| formula | case | theory | remark | harm. freq. [cm⁻¹] |
|---|---|---|---|---|
| amorphous SiO2 with a surface OH density of 4.1 nm⁻² | band of the bend of OH bonded to Hf and Si (the higher in wavenumber of 2 such; one mode per cell) at the reacting site before the step (O)2HfCl2* + H2O → (O)2HfCl(OH)* + HCl (earlier: HfCl4 binds at O-H and loses Cl as HCl, then the grafted group loses Cl as HCl to another O-H), in-plane cell area of 1.5 nm² | PBEsol | such values missed their lab check in r2SCAN+rVV10; one small patch, and a learned potential made the glass | 970 |